Computed values

Formula & Symmetry & Method & Result \\
\hline
MgGaCrS$_{4}$ & Imma & r2SCAN shifted to the HSE06 gap & zero-frequency electronic refractive index 2.56; electronic part of the relative permittivity (ε$_{el}$) 6.57; refractive index n (λ = 589 nm) 2.76; Δn(λ → ∞) 0.052; optical birefringence at 589 nm 0.069; photon energy at which the direct absorption coefficient reaches 1 μm⁻¹ 2.83 eV \\
RbCe$_{2}$Br$_{7}$ & Cmmm & r2SCAN+U shifted to the HSE06 gap & zero-frequency electronic refractive index 1.70; electronic part of the relative permittivity (ε$_{el}$) 2.89; refractive index n (λ = 589 nm) 1.73; Δn(λ → ∞) 0.038; optical birefringence at 589 nm 0.042; Abbe no. 38 \\